Computed values

r2SCAN meta-GGA run on Sn4SbAs2 (I-42m), (101) surface, 10.5 Å film finished: DOS within ~0.2 eV of EF = 0.526 states/eV per atom
r2SCAN meta-GGA run on rhombohedral Nb5ZrN6 (R32), neutral O_i, cell size N_atoms = 48 finished: greatest distance moved by any host atom = 0.252 angstrom
TM run on luzonite Cu3AsS4, Au_As, 1-in-4 replacement finished: DOS within ~0.4 eV of EF = 0.397 states/eV per atom
r2SCAN+rVV10 run on (110)-oriented tetragonal RhCrTi2 surface (P4/mmm), 6.4-Å-thick slab finished: E_vac − EF = 4.42 eV